DFT results

1. wurtzite GaN with Zn on 4.17% of the cation sites and Zr on 4.17% of the cation sites, stress-free, one quasi-random Ga44Zn2Zr2N48 cell: r2SCAN+rVV10 (remark: not checked against measurements) lattice constant a 3.198 Å, lattice constant c 5.189 Å
2. amorphous InGaZnO4 quenched at 3 K/ps, Zn atom (bonded to 4 O; 2.43 Å from the defect) at interstitial H (charge -1; as a hydroxyl; nearest metals Zn at 2.4 Å, Ga at 2.5 Å, In at 2.6 Å, In at 2.7 Å and Zn at 3.0 Å): r2SCAN meta-GGA (remark: such values missed their lab check; a learned potential made the glass; it may ionize in a larger cell; metals trap two of the electrons, and in HSE06 such forms are almost never as stable as charge +1; includes a lasting rearrangement of the glass) quadrupole coupling C_Q of ⁶⁷Zn 33.4 MHz, field-gradient asymmetry η 0.34
3. clean Ge(001)-2x1 with its in-plane lattice constant changed by −3.0%, neutral P atom on Ge's site, A = 1.20 nm² per surface cell: r2SCAN+rVV10 (remark: this method missed its lab check) segregation energy from the ninth atomic layer to the top atomic layer (negative if favourable) -1.16 eV, segregation energy from the ninth atomic layer to the second atomic layer (negative if favourable) -0.58 eV, segregation energy from the ninth atomic layer to the third atomic layer (between the dimer rows) (negative if favourable) -0.18 eV, segregation energy from the ninth atomic layer to the third atomic layer (under a dimer row) (negative if favourable) -0.64 eV, segregation energy from the ninth atomic layer to the fourth atomic layer (between the dimer rows) (negative if favourable) -0.18 eV, segregation energy from the ninth atomic layer to the fourth atomic layer (under a dimer row) (negative if favourable) -0.54 eV
4. layer of adsorbed N(CH3)2 on silicon-terminated Mo5Si3 (110), in-plane cell area 1.01 nm²: rev-vdW-DF2 (remark: not checked against measurements; a forced packing, past saturation) mean formation energy per adsorbate (7.0 per nm², against CH4(g), NH3(g) and H2(g)) 2.04 eV
5. reaction Hf(HN(CH3)2)(N(CH3)2)(NH)* → Hf(N(CH3)2)(NH)* + HN(CH3)2* on Hf/N-terminated HfN(100): harmonic transition-state theory on r2SCAN+rVV10//rev-vdW-DF2 (remark: the same calculation in rev-vdW-DF2 missed its lab check on barriers; the program warned about an electronic state) log10 of the forward rate constant in s⁻¹ (200 °C) 4.4, log10 of the forward rate constant in s⁻¹ (300 °C) 6.0, log10 of the forward rate constant in s⁻¹ (400 °C) 7.1, log10 of the backward rate constant in s⁻¹ (300 °C, per site at unit coverages) 5.5
6. phenol adsorbed on α-cristobalite SiO2(101) with 2.4 OSiMe3 and 2.4 OH per nm², associative (non-dissociative) adsorption at 0.61 nm⁻²: RPBE-D3//r2SCAN+rVV10 (remark: not checked against measurements; distant slab atoms move, so it may depend on the cell's size; one of several forms of this termination) adsorption energy (negative if bound) -0.76 eV
7. gaseous SiMe3(NH2), name: aminotrimethylsilane: ωB97M-V//ωB97X-D3(BJ) (remark: not checked against measurements) vertical ionization energy 9.27 eV, adiabatic ionization energy 8.77 eV
8. ZnO (zinc oxide), K dopant on a Zn site, dopant-favourable growth limit, (Δμ_K, Δμ_Zn) = (-1.68, -2.18) eV with respect to the elements: r2SCAN with HSE06 band edges + a polaron self-interaction correction (remark: not converged with the cell's size; not checked against measurements) formation energy with Fermi level at valence band top (charge 0) 2.70 eV